Simulation summary

Sr2Cu2TeSF2 (P4mm, #99)
functional: r2SCAN meta-GGA
valence-band separation Ev1 − Ev2: 0.00 eV

BaZnOS (barium zinc oxysulfide) (Pca21, #29)
functional: r2SCAN meta-GGA
valence-band separation Ev1 − Ev2: 0.00 eV

Cu2MgSe2 (R-3m, #166)
functional: r2SCAN meta-GGA
valence-band separation Ev1 − Ev2: 0.00 eV

Ba3ZnPtO6 (R-3c, #167)
functional: r2SCAN meta-GGA
valence-band separation Ev1 − Ev2: 0.00 eV

SrBi2O3(TeO3) (R3, #146)
functional: r2SCAN meta-GGA
valence-band separation Ev1 − Ev2: 0.37 eV

BaSr2CdBr8 (P2/m, #10)
functional: r²SCAN+rVV10
valence-band separation Ev1 − Ev2: 0.06 eV

CsRb4I5 (R-3m, #166)
functional: r²SCAN+rVV10
valence-band separation Ev1 − Ev2: 0.00 eV

C2H4N6O (Pnn2)
functional: r²SCAN+rVV10
valence-band separation Ev1 − Ev2: 0.00 eV